Simulation summary

Compound	Case	Theory	Remark	Minimum O-Cu internuclear distance [Å]	Q_Bader of solute O [e]	Normal expansion relative to the clean grain boundary [Å]
O at the Σ27 (115)[1-10] symmetric tilt grain boundary in fcc Cu	interstitial, 3.01 solute atoms per nm²	DFT (r2SCAN)	may depend on the cell's size	1.96	-1.12	0.20